## BiI2Br in #44
r2SCAN meta-GGA results
remark: or more
heaviest principal electron mass: 50 m_e

## WMo3Se2S6 in #187
r2SCAN+D4 results
remark: or more
heaviest principal electron mass: 50 m_e

## Tl2FeIF4 in #14
r2SCAN meta-GGA results
remark: or more
heaviest principal electron mass: 50 m_e

## TlPb2Ta3O10 in Cmcm
r2SCAN meta-GGA results
remark: or more
heaviest principal electron mass: 50 m_e
effective hole mass mh* along the direction of largest mass: 50 m_e